DFT results

1. O_i at the asymmetric 86° GB (8 -9 1 5)/(4 -3 -1 -15), hcp Ru, site ranked 58 of 143 by stability with a machine-learned interatomic potential (1 = most stable), 0.97 solute atoms/nm²: r²SCAN shortest O-Ru distance 1.94 Å, Bader charge of the O solute -0.99 e, Voronoi volume of the O solute 11.3 Å³